DFT results

formula & symmetry & case & theory & remark & result & measured \\
\hline
Ta$_{2}$NbVO$_{10}$ & Pm & -0.75% uniaxial strain along [001] & SevenNet-l3i5 (machine-learned potential) & - & cell volume per atom 13.9 Å^3/atom & - \\
zinc-blende gallium antimonide & F$\bar{4}$3m & - & PBEsol & - & mean nearest-neighbor separation 2.648 Å; lattice parameter along the a axis 6.115 Å; average Sb-site bond length (4 nearest neighbors) 2.648 Å & a = 6.095 Å (zincblende, 77 K) \\
Hf2V2Si3Ge & Pm & on the lattice of Ti2V2Si3Ge & PBEsol & - & density of states N(E) averaged over approximately E$_{F}$ ± 0.2 eV 0.525 states/eV per atom & - \\
Ga$_{2}$AlAs$_{3}$ & P3m1 & +0.8% biaxial strain in the (0001) plane & GFN1-xTB (tight binding) & without LO-TO splitting & highest Γ-point phonon frequency 325 cm-1 & - \\
Mn$_{6}$FeNi$_{7}$ & P4/mmm & -4.5% biaxial strain in the (001) plane, other dimensions held & PW91 & - & magnetic moment per atom 2.11 μB per atom & - \\
TaNiAl$_{2}$ & I$\bar{4}$m2 & - & PW91 & - & calculated band-gap energy 0.00 eV & - \\
Sc2In3AlN6 & Fmmm & +2.25% shear strain between [010] and [001] & SevenNet-l3i5 (machine-learned potential) & - & strain energy 1.872 meV/atom; σ$_{shear}$ 2.238 GPa & - \\
CuNbO$_{3}$ & R$\bar{3}$ & - & PBE+D2 & doubtful: it includes the strain energy of another functional's geometry & relative energy E$_{rel}$ (reference: R$\bar{3}$c structure) 47.52 meV/atom & - \\
TiReS$_{4}$ & P$\bar{6}$m2 & at 2 GPa & LDA & - & density of states N(E) averaged over approximately E$_{F}$ ± 0.2 eV 0.758 states/eV per atom; max. atomic spin moment m$_{s}$ 0.000 Bohr magnetons & - \\
Y$_{3}$Sc$_{2}$GaN$_{6}$ & P3m1 & - & PBEsol & - & directionally averaged hole effective mass (harmonic mean) 0.514 m₀ & - \\
Fe$_{2}$Ni & I4/mmm & +1.6% biaxial strain in the (001) plane & PBE & - & lattice parameter along the a axis 2.529 Å; length of lattice vector c 10.92 Å; volumetric mass density 8.101 g/cm³; mean nearest-neighbor separation 2.520 Å; min. Fe–1NN distance 2.520 Å; largest Fe–ligand distance in the first coordination shell 2.616 Å & - \\
Co$_{4}$C$_{2}$AsCl & P$\bar{6}$m2 & at 8 GPa & r2SCAN & - & change in cell volume -3.785 % & - \\
CsCl-type YZn & - & - & BLYP & - & density of states N(E) averaged over approximately E$_{F}$ ± 0.2 eV 1.173 states/eV per atom; Fermi velocity averaged over the Fermi surface 2.968 10⁵ m/s & - \\
TiW & P2$_{1}$/m & - & PBEsol & - & min. W–1NN distance 2.679 Å; largest W–ligand distance in the first coordination shell 3.249 Å & - \\
LaFeS$_{3}$ & Pm$\bar{3}$m & - & PBE & - & magnetic moment per atom 0.55 μB per atom & - \\
MgCaAl$_{4}$O$_{8}$ & F$\bar{4}$3m & - & PBEsol & - & static ε$_{r}$ 9.0 & - \\